According to PBE0@PBE, an atomically thin sheet of BiGaSeTe2 has a calculated smallest direct gap of 2.352 eV. According to PBEsol, KScMo2O8 [P-3m1] (at 1.5 GPa) has a cell volume per atom of 17 Å^3/atom.